Simulation summary

r²SCAN+rVV10 run on NaAg2NpCl8 (space group P-1, triclinic) finished: N(E_F) including spin-orbit coupling = 0.31 per eV per atom
r²SCAN+rVV10 run on KReBr6 (space group C2/c, monoclinic) finished: N(E_F) including spin-orbit coupling = 0.38 per eV per atom
r²SCAN run on La2MgIr4Ga3 (space group P-4m2, tetragonal) finished: N(E_F) including spin-orbit coupling = 0.45 per eV per atom
r²SCAN run on YPtAl (space group P21/m) finished: N(E_F) including spin-orbit coupling = 0.54 per eV per atom, binding energy per atom relative to free atoms (SOC included) = 5.48 eV per atom
r²SCAN run on Rh4Ga3Sn (space group I4/mmm, tetragonal) finished: N(E_F) including spin-orbit coupling = 0.32 per eV per atom
r²SCAN run on Pt2PdAl (space group Fmmm) finished: N(E_F) including spin-orbit coupling = 0.55 per eV per atom
r²SCAN run on PtRh5Se8 (space group F-43m, cubic) finished: N(E_F) including spin-orbit coupling = 0.64 per eV per atom
r²SCAN run on ThVB4 (space group Cmmm, orthorhombic) finished: N(E_F) including spin-orbit coupling = 0.09 per eV per atom
r²SCAN run on Sr2Ir3AuSn4 (space group P-4m2, tetragonal) finished: N(E_F) including spin-orbit coupling = 0.61 per eV per atom
r²SCAN run on YTaCo2 (space group P4/mmm) finished: N(E_F) including spin-orbit coupling = 0.45 per eV per atom, binding energy per atom relative to free atoms (SOC included) = 5.35 eV per atom
r²SCAN run on Hf4Cu2O (space group Fd-3m, cubic) finished: N(E_F) including spin-orbit coupling = 0.61 per eV per atom, binding energy per atom relative to free atoms (SOC included) = 5.89 eV per atom
r²SCAN run on La2Pt4B (space group P21/m, monoclinic) finished: N(E_F) including spin-orbit coupling = 0.36 per eV per atom, binding energy per atom relative to free atoms (SOC included) = 5.95 eV per atom